Simulation summary

According to GGA-PBEsol, the (201) surface plane of Ga$_2$Ba$_5$ [Ibam] has a work function of 2.4 eV.